Simulation summary

At the r2SCAN level, an indium dangling bond with two P neighbours and one O neighbour plus an added Cl atom, near a HfO$_2$/InP(001) (In-terminated) interface (1.0 Å into InP from its cation-terminated (001) underside, which forms interface 2 with HfO$_2$) (remark: one site in one model; the site was built around H, so may be tight; a lower structure may be missing; the passivant also bonds to other atoms; not checked against measurements) shows an energy of reaction for passivation, with the atomic chemical potential fixed by Cl$_2$ molecules and E$_F$ at the centre of the InP band gap (negative if energy is released) of -1.41 eV and a ΔE$_r$ of passivation by HCl releasing 1/2 H$_2$ (ΔE$_r$ < 0 exothermic), E$_F$ = midgap of InP of -0.44 eV.

At the HISS level, a normal Si-Si bond with added chlorine near the Si(001)/SiO$_2$ interface in model 3 (in the silicon, 1.6 Å away from interface 1) (remark: one site in one model; the passivant doesn't stay bonded at the defect; the defect moves or rebonds away from this site; its depth differs with its charge; not checked against measurements) shows an energy of the passivation reaction with respect to free Cl$_2$ molecules, for a Fermi level at the center of the Si bandgap (negative values exothermic) of -0.28 eV and a reaction energy ΔE of defect + HCl → passivated defect + 1/2 H$_2$ (Fermi level at Si midgap, negative when exothermic) of 0.74 eV.

At the HISS level, a •N≡Ga3 dangling bond with an added Cl, near the interface of Si$_3$N$_4$ on polar-face Al$_{0.25}$Ga$_{0.75}$N (1.0 Å deep in Al$_{0.25}$Ga$_{0.75}$N, interface 2, N-face (000$\bar{1}$) Al$_{0.25}$Ga$_{0.75}$N/Si$_3$N$_4$) (remark: one site in one model; the site was built around H, so may be tight; a lower structure may be missing; the passivant also bonds to other atoms; not checked against measurements) shows an energy of reaction for passivation, with the atomic chemical potential fixed by Cl$_2$ molecules and E$_F$ at the centre of the Al$_{0.25}$Ga$_{0.75}$N band gap (negative if energy is released) of 1.23 eV and a ΔE$_r$ of passivation by HCl releasing 1/2 H$_2$ (ΔE$_r$ < 0 exothermic), E$_F$ = midgap of Al$_{0.25}$Ga$_{0.75}$N of 2.25 eV.

At the r2SCAN level, the Si_2Ge≡Ge• dangling bond with added Cl, near the SiO$_2$/relaxed Si$_{0.5}$Ge$_{0.5}$(001) interface (at a depth of 0.5 Å in the Si$_{0.5}$Ge$_{0.5}$ from interface 2) (remark: one site in one model; the site was built around H, so may be tight; a lower structure may be missing; not checked against measurements) shows an energy of reaction for passivation, with the atomic chemical potential fixed by Cl$_2$ molecules and E$_F$ at the centre of the Si$_{0.5}$Ge$_{0.5}$ band gap (negative if energy is released) of -1.74 eV and a ΔE$_r$ of passivation by HCl releasing 1/2 H$_2$ (ΔE$_r$ < 0 exothermic), E$_F$ = midgap of Si$_{0.5}$Ge$_{0.5}$ of -0.78 eV.

According to HISS, an N vacancy with added Cl near the interface of SiO2 on Si3N4 (1.1 Å into the amorphous SiO2 from interface 1) (remark: one site in one model; the defect moves or rebonds away from this site; its rebonding leaves an atom further out short of a bond; not checked against measurements) has a passivation reaction energy referenced to Cl$_2$ molecules, with the Fermi level at mid-gap of amorphous Si$_3$N$_4$ (negative = exothermic) of 0.44 eV and a reaction energy of passivation by HCl with release of 1/2 H$_2$, Fermi level at midgap of amorphous Si$_3$N$_4$ (negative = exothermic) of 1.45 eV.